First-principles data

formula	symmetry	method	remark	net magnetization [μB per atom]
Ag2SnBr2F4	I4/mmm	r²SCAN+rVV10	-	0.00
UIn3	Pm-3m	r²SCAN	-	0.00
La2CoTiO6	C2/m	r²SCAN+U	-	0.00
SiPN3	Cm	r²SCAN	-	0.00
Zr6FeIn2	P-62m	BEEF-vdW	-	0.00
TaMn4Co10Ge5	R-3m	r²SCAN	-	1.15
Ca2NpF8	I4/mmm	r²SCAN	the magnetic order is undecided	0.27
BeSiS3	C2221	r²SCAN	-	0.00
EuBiS2F	P4/nmm	r²SCAN	-	1.35
WFe3B2	P6/mmm	PBE	-	0.00
Pb2MnReO6	P2/c	r²SCAN+U	-	0.00
KCaAs	P63/mmc	HSEsol	-	0.00
Ca4VO5	R-3m	r²SCAN	-	0.00
HgTaOF4	C2	r²SCAN+rVV10	-	0.00
VCo	Pm-3m	r²SCAN	-	0.98
SrPa2O6	P-3m1	r²SCAN	-	0.00